r2SCAN+rVV10 run on TaMoS (space group P4/nmm, No. 129) finished: density ρ = 10.36 g/cm^3, cohesive energy per atom = 6.38 eV atom⁻¹, D(E_F) = 0.713 per eV per atom
r2SCAN run on Li3Sr3W2N7 (space group R-3m, No. 166) finished: density ρ = 4.74 g/cm^3, cohesive energy per atom = 4.77 eV atom⁻¹